aqueous [Cr(C2H8NO)(OH)(H2O)4]³⁺, octahedral, quartet, ligand bound by 1 alcohol OH, protonated at amine N and coordinated alcohol O; ligand, in any protonation state: ethanolamine; B3LYP-D4/C-PCM with no outer waters; O–H bond length for the most positively charged H: 0.974 angstrom; zero point energy E$_{ZP}$: 601.4 kJ mol⁻¹; CN of Cr: 6
[Sr(NH$_2$OH)(OH)(H$_2$O)$_6$]⁺ in aqueous solution, dodecahedral, singlet, ligand bound by 1 amine N, protonated at O on N; ligand, in any protonation state: hydroxylamine; B3LYP-D4/C-PCM with no outer waters; O–H bond length for the most positively charged H: 0.969 angstrom; zero point energy E$_{ZP}$: 501.2 kJ mol⁻¹; CN of Sr: 8